DFT results

compound & method & remark & result \\
\hline
a single Al adatom at an A step (with a square microfacet) of Ti(0001) & RPBE & the same calculation in r2SCAN+rVV10 missed its lab check on barriers & migration barrier on the upper terrace, by hopping 0.147 eV; energy barrier for hops parallel to the step, at its lower edge 0.366 eV; barrier for adatom descent by rolling over the step edge, from the upper-edge site 1.084 eV; Ehrlich-Schwoebel (ES) barrier, hopping mechanism, as descent saddle minus terrace saddle 0.853 eV; energy barrier for an adatom at the upper step edge to descend by exchange with a step-edge atom 0.308 eV; Ehrlich–Schwöbel barrier via atomic exchange (saddle-point energy at the step minus that on the terrace) 0.078 eV \\
single Sb adatom at a close-packed step of Ir(100) & RPBE & the same calculation in r2SCAN+rVV10 missed its lab check on barriers & migration barrier on the upper terrace, by hopping 0.969 eV; energy barrier for hops parallel to the step, at its lower edge 0.589 eV; barrier for adatom descent by rolling over the step edge, from the upper-edge site 1.165 eV; Ehrlich-Schwoebel (ES) barrier, hopping mechanism, as descent saddle minus terrace saddle 0.169 eV \\
single Pt adatom at a close-packed step of Rh(100) & r²SCAN+rVV10 & this method missed its lab check on barriers; the program warned about an electronic state; the slab's magnetism may be an artefact & migration barrier on the upper terrace, by hopping 1.046 eV; energy barrier for hops parallel to the step, at its lower edge 0.675 eV; barrier for adatom descent by rolling over the step edge, from the upper-edge site 1.287 eV; Ehrlich-Schwoebel (ES) barrier, hopping mechanism, as descent saddle minus terrace saddle 0.300 eV; energy barrier for an adatom at the upper step edge to descend by exchange with a step-edge atom 1.150 eV; Ehrlich–Schwöbel barrier via atomic exchange (saddle-point energy at the step minus that on the terrace) 0.163 eV \\
single Cr adatom at a type-A step edge (square microfacet) of Al(111) & PBEsol & the same calculation in r2SCAN+rVV10 missed its lab check on barriers & migration barrier on the upper terrace, by hopping 0.038 eV; energy barrier for hops parallel to the step, at its lower edge 0.413 eV; barrier for adatom descent by rolling over the step edge, from the upper-edge site 0.519 eV; Ehrlich-Schwoebel (ES) barrier, hopping mechanism, as descent saddle minus terrace saddle 0.374 eV; energy barrier for an adatom at the upper step edge to descend by exchange with a step-edge atom 0.051 eV; Ehrlich–Schwöbel barrier via atomic exchange (saddle-point energy at the step minus that on the terrace) -0.093 eV \\
isolated Ta atom adsorbed at the B-type ledge of Os(0001) (triangular microfacet geometry) & r²SCAN+rVV10 & this method missed its lab check on barriers & migration barrier on the upper terrace, by hopping 0.638 eV; energy barrier for hops parallel to the step, at its lower edge 0.945 eV; barrier for adatom descent by rolling over the step edge, from the upper-edge site 1.219 eV; Ehrlich-Schwoebel (ES) barrier, hopping mechanism, as descent saddle minus terrace saddle 0.799 eV; energy barrier for an adatom at the upper step edge to descend by exchange with a step-edge atom 1.109 eV; Ehrlich–Schwöbel barrier via atomic exchange (saddle-point energy at the step minus that on the terrace) 0.689 eV \\
a single Hf adatom at a B step (with a triangular microfacet) of Au(111) & PBEsol & the same calculation in r2SCAN+rVV10 missed its lab check on barriers; it may sink or react before it hops & migration barrier on the upper terrace, by hopping 0.108 eV \\
single Fe adatom at a close-packed step of V(110) & PBEsol & the same calculation in r2SCAN+rVV10 missed its lab check on barriers; the adatom is metastable, as it's lower once it enters or rearranges the surface; functionals disagree on its spin & migration barrier on the upper terrace, by hopping 0.305 eV; energy barrier for hops parallel to the step, at its lower edge 0.304 eV; barrier for adatom descent by rolling over the step edge, from the upper-edge site 1.371 eV; Ehrlich-Schwoebel (ES) barrier, hopping mechanism, as descent saddle minus terrace saddle 1.122 eV; energy barrier for an adatom at the upper step edge to descend by exchange with a step-edge atom 0.176 eV; Ehrlich–Schwöbel barrier via atomic exchange (saddle-point energy at the step minus that on the terrace) -0.073 eV \\
single In adatom at a close-packed step of Pt(100) & RPBE & the same calculation in r2SCAN+rVV10 missed its lab check on barriers & migration barrier on the upper terrace, by hopping 0.433 eV; energy barrier for hops parallel to the step, at its lower edge 0.326 eV; barrier for adatom descent by rolling over the step edge, from the upper-edge site 0.468 eV; Ehrlich-Schwoebel (ES) barrier, hopping mechanism, as descent saddle minus terrace saddle 0.114 eV; energy barrier for an adatom at the upper step edge to descend by exchange with a step-edge atom 0.797 eV; Ehrlich–Schwöbel barrier via atomic exchange (saddle-point energy at the step minus that on the terrace) 0.443 eV \\
isolated Mo atom adsorbed at the B-type ledge of Ag(111) (triangular microfacet geometry) & PBEsol & the same calculation in r2SCAN+rVV10 missed its lab check on barriers; the adatom is metastable, as it's lower once it enters or rearranges the surface & migration barrier on the upper terrace, by hopping 0.023 eV; energy barrier for hops parallel to the step, at its lower edge 0.320 eV; barrier for adatom descent by rolling over the step edge, from the upper-edge site 0.534 eV; Ehrlich-Schwoebel (ES) barrier, hopping mechanism, as descent saddle minus terrace saddle 0.513 eV; energy barrier for an adatom at the upper step edge to descend by exchange with a step-edge atom 0.078 eV; Ehrlich–Schwöbel barrier via atomic exchange (saddle-point energy at the step minus that on the terrace) 0.057 eV \\
single Fe adatom at a type-A step edge (square microfacet) of Re(0001) & RPBE & the same calculation in r2SCAN+rVV10 missed its lab check on barriers & migration barrier on the upper terrace, by hopping 0.266 eV; energy barrier for hops parallel to the step, at its lower edge 0.696 eV; energy barrier for an adatom at the upper step edge to descend by exchange with a step-edge atom 0.713 eV; Ehrlich–Schwöbel barrier via atomic exchange (saddle-point energy at the step minus that on the terrace) 0.573 eV \\
isolated Fe atom adsorbed at the B-type ledge of Pd(111) (triangular microfacet geometry) & PBEsol & the same calculation in r2SCAN+rVV10 missed its lab check on barriers; the adatom is metastable, as it's lower once it enters or rearranges the surface & migration barrier on the upper terrace, by hopping 0.149 eV; energy barrier for hops parallel to the step, at its lower edge 0.363 eV; barrier for adatom descent by rolling over the step edge, from the upper-edge site 0.821 eV; Ehrlich-Schwoebel (ES) barrier, hopping mechanism, as descent saddle minus terrace saddle 0.714 eV; energy barrier for an adatom at the upper step edge to descend by exchange with a step-edge atom 0.108 eV; Ehrlich–Schwöbel barrier via atomic exchange (saddle-point energy at the step minus that on the terrace) 0.001 eV \\
single Bi adatom at a type-A step edge (square microfacet) of Hf(0001) & r²SCAN+rVV10 & this method missed its lab check on barriers; the slab's magnetism may be an artefact & migration barrier on the upper terrace, by hopping 0.088 eV; barrier for adatom descent by rolling over the step edge, from the upper-edge site 0.794 eV; Ehrlich-Schwoebel (ES) barrier, hopping mechanism, as descent saddle minus terrace saddle 0.742 eV \\